| Formula | Case | Functional | Remark | Transition level above valence band of amorphous ZrO2 (+1/-1) [eV] |
|---|---|---|---|---|
| near-interface Al_Zr in an a-ZrO2/a-Al2O3 stack | 0.7 Å from interface 1 in a-ZrO2, coordinated by 7 O | DFT (r2SCAN) | one site in one model; includes a wider rearrangement of the stack; involves a charge at which the stack's own anions bond to each other; the same calculation in HSE06 missed its lab check | 0.49 |